Calculated properties

RbSbBrF$_3$ (No. 2) was studied in r2SCAN meta-GGA, where its nearest neighbours (Sb–F) equals 1.96 Å, its nearest neighbours (Rb–F) equals 2.82 Å and its nearest neighbours (Sb–Br) equals 3.07 Å.
Ba2Y(CO3)2F3 (Pbcn) was studied in r2SCAN meta-GGA, where its nearest neighbours (C–O) equals 1.27 Å, its nearest neighbours (Y–F) equals 2.28 Å and its nearest neighbours (Ba–F) equals 2.58 Å.
Within r2SCAN+U, Dy$_2$V$_2$O$_7$ (No. 227) is found to have a nearest neighbours (V–O) of 1.94 Å and a nearest neighbours (Dy–O) of 2.16 Å.
Cd$_4$Al$_6$MoO$_{16}$ (No. 217) was studied in r2SCAN meta-GGA, where its nearest neighbours (Al–O) equals 1.76 Å, its nearest neighbours (Mo–O) equals 1.76 Å and its nearest neighbours (Cd–O) equals 2.18 Å.
Within r2SCAN+rVV10, Bi$_3$SiS$_6$ (No. 36) is found to have a nearest neighbours (Si–S) of 2.10 Å and a nearest neighbours (Bi–S) of 2.69 Å.
Cs$_2$HgF$_4$ (No. 139) was studied in r2SCAN meta-GGA, where its nearest neighbours (Hg–F) equals 2.24 Å and its nearest neighbours (Cs–F) equals 2.94 Å.
Within r2SCAN meta-GGA, BaPdTeO6 (P312) is found to have a nearest neighbours (Te–O) of 1.94 Å, a nearest neighbours (Pd–O) of 2.01 Å and a nearest neighbours (Ba–O) of 2.68 Å.
Within r2SCAN+rVV10, CdGa$_4$Sb$_4$S (No. 160) is found to have a nearest neighbours (Ga–S) of 2.31 Å, a nearest neighbours (Cd–S) of 2.63 Å and a nearest neighbours (Ga–Sb) of 2.63 Å.
melilite-type Ca$_2$BeSi$_2$O$_7$ was studied in r2SCAN meta-GGA, where its nearest neighbours (Si–O) equals 1.60 Å, its nearest neighbours (Be–O) equals 1.65 Å and its nearest neighbours (Ca–O) equals 2.35 Å.
spinel CdCr$_2$S$_4$ (No. 227) was studied in r2SCAN meta-GGA, where its nearest neighbours (Cr–S) equals 2.43 Å and its nearest neighbours (Cd–S) equals 2.50 Å.
Within r2SCAN+U, LiFe(PO4)(OH) (P-1) is found to have a nearest neighbours (H–O) of 0.98 Å, a nearest neighbours (P–O) of 1.53 Å, a nearest neighbours (Fe–O) of 1.96 Å and a nearest neighbours (Li–O) of 1.98 Å.
Within r2SCAN meta-GGA, Gd$_2$Ge$_2$O$_7$ (No. 1) is found to have a nearest neighbours (Ge–O) of 1.71 Å and a nearest neighbours (Gd–O) of 2.26 Å.
Within r2SCAN meta-GGA, NaY(BH4)4 (C2221) is found to have a nearest neighbours (B–H) of 1.20 Å, a nearest neighbours (Y–H) of 2.28 Å and a nearest neighbours (Na–H) of 2.29 Å.
Within r2SCAN+U, Na$_3$Mn$_2$SbO$_6$ (No. 12) is found to have a nearest neighbours (Sb–O) of 2.01 Å, a nearest neighbours (Mn–O) of 2.21 Å and a nearest neighbours (Na–O) of 2.35 Å.
SrCr$_2$(P$_2$O$_7$)$_2$ (No. 2) was studied in r2SCAN+U, where its nearest neighbours (P–O) equals 1.49 Å, its nearest neighbours (Cr–O) equals 1.94 Å and its nearest neighbours (Sr–O) equals 2.47 Å.
SrY$_2$Si$_3$O$_{10}$ (No. 2) was studied in r2SCAN meta-GGA, where its nearest neighbours (Si–O) equals 1.59 Å, its nearest neighbours (Y–O) equals 2.19 Å and its nearest neighbours (Sr–O) equals 2.49 Å.
Ca$_2$AgSbS$_4$ (No. 42) was studied in r2SCAN meta-GGA, where its nearest neighbours (Sb–S) equals 2.47 Å, its nearest neighbours (Ag–S) equals 2.68 Å and its nearest neighbours (Ca–S) equals 2.83 Å.
LiTiSi$_2$O$_6$ pyroxene was studied in r2SCAN+U, where its nearest neighbours (Si–O) equals 1.60 Å, its nearest neighbours (Ti–O) equals 1.97 Å and its nearest neighbours (Li–O) equals 2.02 Å.
Within r2SCAN+U, Cs$_2$NaVF$_6$ (No. 12) is found to have a nearest neighbours (V–F) of 1.94 Å, a nearest neighbours (Na–F) of 2.25 Å and a nearest neighbours (Cs–F) of 3.11 Å.
BaC$_2$ (No. 15) was studied in r2SCAN meta-GGA, where its nearest neighbours (C–C) equals 1.25 Å and its nearest neighbours (Ba–C) equals 2.96 Å.
Within r2SCAN meta-GGA, K$_2$PtS$_2$ (No. 71) is found to have a nearest neighbours (Pt–S) of 2.37 Å and a nearest neighbours (K–S) of 3.26 Å.
BaAgF$_6$ (No. 166) was studied in r2SCAN meta-GGA, where its nearest neighbours (Ag–F) equals 1.98 Å and its nearest neighbours (Ba–F) equals 2.81 Å.
Within r2SCAN+rVV10, KSnAs (No. 186) is found to have a nearest neighbours (Sn–As) of 2.72 Å and a nearest neighbours (K–As) of 3.28 Å.
In15SnO24 (C2) was studied in r2SCAN meta-GGA, where its nearest neighbours (Sn–O) equals 2.07 Å and its nearest neighbours (In–O) equals 2.13 Å.